compound, symmetry, system, theory, remark, result
h-boron nitride, P6₃/mmc, "N vacancy defect (Vac_N), at the measured lattice, charge -1", r2SCAN, "such values missed their lab check, which had only other elements", "initial-state B 1s BE shift vs. pristine bulk (one atom, 1.1 Å from defect center) -0.62 eV; initial-state B 1s BE shift vs. pristine bulk (one atom, 1.3 Å from defect center) -0.73 eV; initial-state B 1s BE shift vs. pristine bulk (one atom, 1.4 Å from defect center) -0.71 eV; initial-state B 1s BE shift vs. pristine bulk (one atom, 2.8 Å from defect center) -1.01 eV; initial-state B 1s BE shift vs. the perfect crystal (avg. of 2 atoms, 2.9 Å from defect center) -1.41 eV; initial-state B 1s BE shift vs. the perfect crystal (avg. of 2 atoms, 3.3 Å from defect center) -0.65 eV"
cubic BAs, F-43m, "interstitial H, charge -1", r2SCAN, "such values missed their lab check, which had only other elements", "initial-state B 1s BE shift vs. pristine bulk (one atom, 1.2 Å from defect center) -1.42 eV; initial-state B 1s BE shift vs. the perfect crystal (avg. of 3 atoms, 2.2 Å from defect center) -0.43 eV; initial-state B 1s BE shift vs. the perfect crystal (avg. of 5 atoms, 3.9 Å from defect center) -0.32 eV; initial-state B 1s BE shift vs. the perfect crystal (avg. of 3 atoms, 5.1 Å from defect center) -0.56 eV"